DFT results

[PBE0] ZrO2 (space group P42/nmc), V substituting for Zr, 1 in 8: computed energy separation between the highest filled and lowest empty states = 3.523 eV, total magnetic moment per cell = 1 μB, maximum local spin moment = 0.973 μB